First-principles data

We ran DFT-PBEsol on platinum rhenium nitride (PtReN$_2$) (P6$_3$/mmc, hexagonal) and found that its theoretical band gap is 0.00 eV. We ran DFT-HSE06 on gallium aluminum telluride (GaAl$_3$Te$_4$) (P3m1, trigonal) and found that its theoretical band gap is 1.45 eV. We ran DFT-HSE06 on lutetium magnesium oxide (Lu$_2$MgO$_4$) (Fd-3m, cubic) and found that its theoretical band gap is 5.44 eV. When LiLa2NbO6 (P21/c) is calculated with DFT-r2SCAN, the theoretical band gap is 3.95 eV. When Be12 C5 Mg1 N2 (P-3m1, trigonal) is calculated with an optimally tuned hybrid, the theoretical band gap is 2.46 eV. When Al2 K3 Sb1 Te3 (C2, monoclinic) is calculated with HSE06+D3, the theoretical band gap is 2.27 eV. When yttrium scandium selenide (YScSe$_3$) (R3c, rhombohedral) is calculated with DFT-r2SCAN, the theoretical band gap is 1.88 eV. When Mo1 Na1 O8 Re1 Sr1 (I-4, tetragonal) is calculated with DFT-HSE06, the theoretical band gap is 4.75 eV. When strontium lead copper sulfide (Sr$_4$Pb$_3$Cu$_2$S$_8$) (C2/m, monoclinic) is calculated with DFT-HSE06, the theoretical band gap is 1.65 eV. We ran r2SCAN+rVV10 on sodium aluminum telluride (NaAlTe$_2$) (I4/mcm, tetragonal) and found that its theoretical band gap is 1.73 eV. We ran HSE06 with spin-orbit coupling on PdPtS4 (P21/c) and found that its theoretical band gap is 1.16 eV. When Ag2Nb3O7F3 (P21) is calculated with DFT-r2SCAN, the theoretical band gap is 2.52 eV. When Cd4 Cu15 Mg6 O30 Sb5 (P-1, triclinic) is calculated with DFT-HSE06, the theoretical band gap is 1.83 eV. When Pd1 Se3 Si1 (C2/m, monoclinic) is calculated with G0W0 with spin-orbit coupling, the theoretical band gap is 2.00 eV. When GdAg16Cd7InSn7Te16Se16 (Cmm2) is calculated with DFT-HSE06, the theoretical band gap is 0.60 eV. We ran r2SCAN0 on C1 N13 Si8 Sr1 Y3 (P3, trigonal) and found that its theoretical band gap is 5.22 eV. We ran DFT-PBEsol on the Ta-Zn-Ga compound TaZnGa$_2$ (Cmmm, orthorhombic) and found that its theoretical band gap is 0.00 eV. We ran DFT-HSE06 on B3 Ca4 Li1 N6 (Im-3m, cubic) and found that its theoretical band gap is 3.35 eV. When radium silver tin sulfide (RaAg$_2$SnS$_4$) (P3$_1$21, trigonal) is calculated with DD-r2SCANH with spin-orbit coupling, the theoretical band gap is 2.33 eV. When rubidium zirconium nitride (RbZr$_2$N$_3$) (I4/mmm, tetragonal) is calculated with DFT-HSE06, the theoretical band gap is 2.08 eV. We ran DFT-r2SCAN on Ag1 Li60 Nb11 O60 (Pm, monoclinic) and found that its theoretical band gap is 1.35 eV. We ran G0W0 with spin-orbit coupling on As4 S4 (C2/c, monoclinic) and found that its theoretical band gap is 2.88 eV. Experimentally, As4 S4 (realgar, P21/c) has a band gap of 2.5 eV. When Si34B2C35O (Pmm2) is calculated with DFT-HSE06, the theoretical band gap is 2.02 eV. We ran DFT-r2SCAN on zirconium tantalum lead carbide (Zr$_3$TaPb$_2$C$_3$) (P3m1, trigonal) and found that its theoretical band gap is 0.00 eV. We ran DFT-HSE06 on Ag1 Au2 Na1 O6 Ti2 (C2, monoclinic) and found that its theoretical band gap is 2.00 eV. When YMgNiBi2 (R3m) is calculated with HSE06+D3, the theoretical band gap is 0.00 eV. When anilite (Cu$_7$S$_4$) is calculated with DFT-HSE06, the theoretical band gap is 0.00 eV. In experiments on Cu1.75S (alloy, orthorhombic anilite, Pnma), the optical gap is 2.02 eV (direct-gap extrapolation, thermally evaporated film, Tauc plot). When La2 Si1 Te3 Th1 (P2$_1$2$_1$2$_1$, orthorhombic) is calculated with r2SCAN+rVV10, the theoretical band gap is 0.24 eV. When cesium indium aluminum telluride (Cs$_2$InAlTe$_4$) (C2, monoclinic) is calculated with DFT-HSE06, the theoretical band gap is 2.48 eV. We ran DFT-HSE06 on LiAg24Ca7F48 (Cm) and found that its theoretical band gap is 0.48 eV. We ran DFT-HSE06 on Y$_2$Zr$_2$O$_7$ pyrochlore and found that its theoretical band gap is 4.42 eV. We ran DFT-HSE06 on potassium vanadium nitride (KVN$_2$) (C2/c, monoclinic) and found that its theoretical band gap is 2.05 eV.